DFT results

1. Si, F_{i}–F_{i} pair, charge 0, C2h symmetry, local vibrational mode: the highest of 2 found about its light atoms: r2SCAN meta-GGA (remark: further local modes may be missing) fraction of the mode's kinetic energy on a Si atom 1.72 Å from the defect's F atom (larger fraction of 2 such atoms) 0.23, fractional contribution to the mode's kinetic energy from the defect's other fluorine atom 0.22, fraction of the mode's kinetic energy on a Si atom 1.72 Å from the defect's F atom (smaller fraction of 2 such atoms) 0.21, KE(F)/KE(mode) for one of the defect's two F atoms 0.20, displacement angle θ relative to ⟨111⟩ (other F of the two in the defect) 26 deg
2. m-HfO2, N_{O}–C_{O} pair, charge +2, at a 3-fold site of O, C1 symmetry, local vibrational mode: the only one, mainly a stretch of N-C: r2SCAN meta-GGA proportion of the vibrational mode's kinetic energy localised on the carbon of the defect 0.55, proportion of the vibrational mode's kinetic energy localised on the nitrogen of the defect 0.46
3. α-quartz SiO2, S_{O}–C_{Si} pair, charge +1, C1 symmetry, local vibrational mode: the 2nd highest of 2: r2SCAN meta-GGA proportion of the vibrational mode's kinetic energy localised on the carbon of the defect 0.67, fraction of the mode's kinetic energy on one O atom 1.28 Å from the defect C atom 0.17, fraction of the mode's kinetic energy on one O atom 1.29 Å from the defect C atom 0.10, angle between the c axis and the displacement of the defect C atom 56 deg
4. 4H-SiC [P63mc], P on C's site next to interstitial N, 4H polytype, charge 0, C1 symmetry, local vibrational mode: the highest of 2 found about its light atoms, an asymmetric C-N-Si stretch: r2SCAN meta-GGA proportion of the vibrational mode's kinetic energy localised on the nitrogen of the defect 0.65, squared amplitude of the normalized mass-weighted eigenvector on a C atom 1.43 Å from the defect N 0.27, squared amplitude of the normalized mass-weighted eigenvector on a Si atom 1.64 Å from the defect N 0.06, angle between the c axis and the displacement of the defect N atom 70 deg
5. GaN, H_{i}–In_{Ga} pair, charge +1, Cs symmetry, local vibrational mode: the 6th highest of 6, mostly of atoms other than the defect's H, in a phonon gap: r2SCAN meta-GGA fraction of the mode's kinetic energy on one N atom 1.03 Å from the defect H atom 0.80, proportion of the vibrational mode's kinetic energy localised on the hydrogen of the defect 0.06, mode KE fraction on one nearby N 0.02, mode KE fraction on one nearby In 0.02
6. β-Si3N4 [P63/m], Al on Si's site next to C on Si's site, charge -1, Cs symmetry, local vibrational mode: the highest of 2, in a phonon gap: r2SCAN meta-GGA proportion of the vibrational mode's kinetic energy localised on the carbon of the defect 0.24, fraction of the mode's kinetic energy on one N atom 1.58 Å from the defect C atom 0.15, proportion of the vibrational mode's kinetic energy carried by an N neighbour 1.56 Å away from the C of the defect (greater share of 2 such neighbours) 0.12, fractional contribution to the mode's kinetic energy from the smaller contributor of 2 nitrogen atoms 1.56 Å from the defect's carbon 0.10, fraction of the mode's kinetic energy on one N atom 1.45 Å from the defect C atom 0.02, angle between the c axis and the displacement of the defect C atom 90 deg
7. alpha-Al2O3, H_{i}–Hf_{Al} pair, charge 0, C3 symmetry, local vibrational mode: the 2nd highest of 2, 2-fold degenerate: r2SCAN meta-GGA proportion of the vibrational mode's kinetic energy localised on the hydrogen of the defect 0.93